According to TASK on r2SCAN geometries, InGaZnO4 (space group R3m) doped with 3.1×10²¹ cm⁻³ Sn on 25% of the In sites (crystal with separate Ga and Zn layers, neutral dopants in a periodic supercell, undoped r2SCAN lattice parameters, without SOC) (remark: the same calculation in HSE06 missed its lab check; the Fermi level is uncertain) has an EF − EV of 4.173 eV and a shift of the absorption edge to higher energy of 1.511 eV. At the r2SCAN level, P_Si in O4SiZr in I4_1/amd (energetically preferred configuration in each charge state) (remark: not checked against measurements) shows a relaxation volume at charge -1, Fermi level at the top of the valence band of 5.2 Å³, a relaxation volume of the defect with charge -1, electron chemical potential at the CBM of 0.8 Å³, a change in formation energy per unit tensile biaxial strain in the (001) plane for charge state -1 with the Fermi level at the valence band maximum of -19 meV/%, a strain derivative of the defect formation energy for uniaxial stress along [100] (tensile strain positive), charge state -1, EF at the VBM, minimum over defect orientations of -12 meV/% and a max ∂E_form/∂ε for [100] uniaxial stress, tension positive, maximum taken over orientations, charge state q = -1, εF = VBM of -6 meV/%. According to r2SCAN + T-matrix and Boltzmann transport, Pd_C in C in Fd-3m (charge state +1, 1 unpaired electron, free-carrier scattering neglected) (remark: this method missed its lab check on dopants that give free carriers; leaves out scattering by the defect's spin or reorientation; rough, as its spin state depends on the k-points) has a critical defect density nc for a 10% loss of lattice thermal conductivity (LTC) at 300 K of 1.1e+18 per cm³ and a critical defect density nc for a 50% loss of lattice thermal conductivity (LTC) at 300 K of 1.4e+19 per cm³. At the rev-vdW-DF2 level, the reaction of adsorbed SiH4 with adsorbed Cl to give adsorbed SiH3 and HCl on silicon-terminated PtSi(011) (lattice constants b < a < c) (remark: this method missed its lab check; a lower path, on which other bonds change too, may exist) shows an E_act vs. separately adsorbed reactants of 1.39 eV.